Computed values

Mg2Pb [Fm-3m], -1.5% uniaxial strain along [001] / PW91 / DOS near EF (about ±0.2 eV): 0.090 states/eV per atom / elastic strain energy: 0.855 meV per atom / σ (uniaxial, tension positive): -0.697 GPa
SrLuCuS3 [Cmcm], (001) plane strained biaxially by +1.5% / DFT-PBEsol / calculated smallest direct gap: 1.427 eV
B2 MnZn, under biaxial strain of -3.6% in the (001) plane, other dimensions fixed / DFT-PBE / net magnetization: 0.00 μB per atom
AgInTe2 [R3m], (11-20) plane strained biaxially by -1.6% / AM05 / DOS near EF (about ±0.2 eV): 0.440 states/eV per atom / mean magnitude of the group velocity on the Fermi surface: 6.204 10⁵ m/s / elastic strain energy: 2.134 meV per atom / average in-plane normal stress (+ tensile, − compressive): -0.882 GPa